Calculated properties

When H2 adsorbed on amorphous HfO2 surface with 6.7 OH per nm², after ligand-exchange chemisorption O-H* + Ru(dmpd)2 → O-Ru(dmpd)* + Hdmpd (1.19 nm² cell) is calculated with HSE06-D3(BJ)//r2SCAN+rVV10 (remark: not checked against measurements; one patch of a glass that a learned potential made; the precursor's own reaction is doubtful), the energy of molecular adsorption, with negative values meaning bound is -0.37 eV. When the reaction O-H* + AlHMe2 → O-AlMe2* + H2 (AlHMe2 = hydridodimethylaluminium) at a full inhibitor layer of (dimethylamino)trimethylsilane (bound by SiMe3(NMe2) + H* → SiC3H9* + C2H7N; 0.7 per nm²) on methylated amorphous SiO2 with 2.8 Si-CH3/nm² and 1.4 OH/nm² (model of SiOCH) (1.45 nm² cell) is calculated with ωB97M-V//r2SCAN+rVV10 (remark: not checked against measurements; one patch of a glass that a learned potential made; the slab may have a lower form), the TS energy relative to separated reactants is 0.45 eV, the ETS − EIS, with the adsorbed state as initial state (IS) is 1.36 eV, the ΔE‡ shift of the TS level by the inhibitor (inhibited − uninhibited, best site on each) is 1.04 eV, the ΔEr for forming the adsorbed products from the non-interacting reactants is -1.19 eV and the overall energy change of reaction from isolated reactants to isolated products is -1.08 eV. When the reaction [C6H6N]* + WCl5 → Cl* + [C6H6N]WCl4 at a full inhibitor layer of aniline (bound by aniline → C6H6N* + ½ H2; 4.5 per nm²) on clean (100) surface of TiN (1.78 nm² cell, gas at 10 Pa) is calculated with transition-state theory on r2SCAN+rVV10 (remark: not checked against measurements; in the adsorbed product the ligand only bridges to the surface; the separated products may be too high; with estimated vibrations), the log10(A_des / s⁻¹) for the gaseous product at 400 °C is 20.7 and the common logarithm of k_des in s⁻¹ for the volatile product at 400 °C is 11.3.